DFT results

With GGA-PBEsol, we obtain for the band of the antisymmetric deformation of CH3 bonded to N (the higher in wavenumber of 2 such; 2 modes per cell) at the reacting site after the step O-H* + O-Hf(NEtMe)3* → (O)2Hf(NEtMe)2* + HNEtMe (earlier: Hf(NEtMe)4 binds at O-H and loses NEtMe as HNEtMe) on amorphous SiO2 with 4.1 OH/nm² (simulation cell of 1.5 nm²) (remark: not checked against measurements; one small patch, and a learned potential made the glass; the product may have lower forms) an IR intensity per cell from the dynamic dipole normal to the surface of 11 km/mol. Calculations on the band of the rock of GeH3 bonded to Si (mixed with the rock of GeH3 bonded to Ge; motion of the slab's own bonds; 2 modes per cell) at the reacting site after the step Ge2H6(g) → GeH3* + GeH3* (at neighbouring atoms of two dimers in one row (bare Si and bare Ge)) on otherwise H-covered Si(001)-2×1 (2.4 nm² cell) with r2SCAN+rVV10 (remark: not checked against measurements; this method's intensities are noisy on Si and Ge, and weak ones by twofold or more; the product may have lower forms) yield an IR intensity per cell from the dynamic dipole normal to the surface of 0.7 km/mol.